GaN(10-10), with one F on each top Ga and one H on each top N, Cl atom (in Cl4Hf; bonded to Hf; accepting an H bond from N; one of 3 alike) of reacted HfCl4 (turned into Cl4FHf (with F from the slab, on F and Ga)), coverage 1.01 per nm² / PBEsol ΔSCF on r2SCAN+rVV10 geometries (remark: its lab check passed, but had no case like this; other products may be lower) / core-level Cl 2p3/2 binding energy (from the vacuum level of the adsorbate-free surface, calibrated to one measured line) 204.25 eV
Si3Ge (P-4m2) with As on 0.521% of the Si sites (1.9×10²⁰ cm⁻³), ordered alloy, periodic array of neutral dopants, site beside 2 Si and 2 Ge, at the undoped r2SCAN lattice, site symmetry mm2, no spin-orbit coupling / LAK on r2SCAN geometries (remark: not checked against measurements; another form is close in energy, and other methods may prefer it; the sampled k-points may miss some valleys) / Fermi level above the conduction band edge (undoped host with as many electrons in jellium) 0.200 eV
unsupported 6-cation-layer (010) slab cleaved from ferroelectric o-Hf<sub>0.5</sub>Zr<sub>0.5</sub>O<sub>2</sub> (Pca21), polar axis c, Hf and Zr in alternate planes, 2×1 cell, bare, doped with 2 N for O and 1 O vacancy per 53 Å² cell, dopants in the second cation layer / r2SCAN+rVV10 (remark: not checked against measurements) / solution energy (taking up NH3 and giving off H2O) 2.694 eV per N / change on doping in the vacuum-level step (face near the dopants minus far face) -0.34 eV
melt-quenched amorphous InGaZnO<sub>4</sub> (quench rate 270 K/ps), Ga atom (neighbours O at 1.83, 1.84, 1.84 and 1.88 Å; nearest metal Ga at 2.77 Å; 2.72 Å from the defect) at an O vacancy holding one H (charge 0; as H on metal; the missing O was bonded to 2 In and 2 Zn; nearest metals Zn at 1.7 Å, Zn at 1.8 Å, Ga at 2.7 Å, In at 2.7 Å and Ga at 3.3 Å) / LAK on r2SCAN geometries (remark: not checked against measurements; a learned potential made the glass; it may ionize in a larger cell; the isotropic part lacks core polarization; this form is never the stable one in HSE06) / isotropic ⁶⁹Ga hyperfine coupling 98.0 MHz / principal ⁶⁹Ga hyperfine value (smallest in size) 94.0 MHz / principal ⁶⁹Ga hyperfine value (middle in size) 94.0 MHz / principal ⁶⁹Ga hyperfine value (largest in size) 107 MHz